Simulation summary

When a C atom (in a molecule with no bond to the surface; bonded to 3 H and N; one of 2 alike) of intact adsorbed HNMe2 on OH-terminated α-quartz SiO₂(0001) with 9.7 OH nm⁻² as geminal silanols (at a coverage of 0.70/nm²) is calculated with r²SCAN on r²SCAN+rVV10 geometries, the Q_Bader of C (ground state) is 0.38 e, the Bader charge on C in the core-hole state, including the charge of the hole is -0.76 e, the gain in QTAIM electron population of the adsorbate due to the core hole (exaggerates the charge transfer) is 0.08 and the initial-state ΔBE(C 1s) range across like atoms (max − min) is 0.11 eV.